Simulation summary

## CaGa2P2O7 (space group R32)
PBEsol results
lowest optical phonon at the zone centre (negative if imaginary): 11.83 cm⁻¹
mean electronic relative permittivity: 3.228
long-wavelength refractive index (mean over directions): 1.797
birefringence (extraordinary less ordinary index): -0.078

## monoclinic In$_{2}$RbKAs$_{2}$O (space group Cm, no. 8), shear strain of +1.5% between the [010] and [100] directions
PBEsol results
lowest optical phonon at the zone centre (negative if imaginary): 64.73 cm⁻¹

## tetragonal ordered Al$_{2}$Sb$_{0.5}$P$_{0.5}$Bi (space group I$\bar{4}$, no. 82)
r2SCAN results
lowest optical phonon at the zone centre (negative if imaginary): 59.86 cm⁻¹

## trigonal Pt$_{2}$ZrS$_{2}$Se$_{4}$ (space group P3m1, no. 156), shear strain of +3% between the [11$\bar{2}$0] and [1$\bar{1}$00] directions
rVV10 results
lowest optical phonon at the zone centre (negative if imaginary): 24.67 cm⁻¹